Simulation summary

Formula  Symmetry  Case  Functional  Remark  Result
PdCo₄(10-10) surface  P-3m1, trigonal  thickness t = 8.8 Å  r2SCAN  -  work function 4.79 eV
PdHfSi  P-62m, hexagonal  -  PBEsol  without LO-TO splitting  top optical phonon 354 cm⁻¹
As₂O₃  -  germanium-for-arsenic substitution (GeAs) (site 2 of 2) in a sheet, substitution level 1/8  LDA  doubtful: it includes the strain energy of another functional's geometry  substitution energy 0.58 eV
ZnPd₃Mg₂  P4/mmm, tetragonal  -  PBEsol  -  volume 14.9 Å³ per atom